Simulation summary

Measurements on unstrained Ni (fcc, Fm-3m) find a = 3.524 Å and a density of 8.9 g/cm³ (298 K). When nickel (+0.8% (111) biaxial strain) is calculated with DFT (PBE), the lattice constant a is 3.530 Å, the D_calc is 8.865 g cm⁻³, the average nearest-neighbor distance is 2.485 Å, the min. Ni–1NN distance is 2.485 Å, the longest Ni–neighbour distance in the first coordination sphere is 2.506 Å and the out-of-plane strain normal to (111) is -0.468 %. When GeTaCSn (space group Pmm2) is calculated with DFT (PBE), the lattice constant a is 3.325 Å, the unit-cell parameter b is 3.755 Å, the length of lattice vector c is 6.405 Å, the D_calc is 7.980 g cm⁻³ and the average nearest-neighbor distance is 2.255 Å.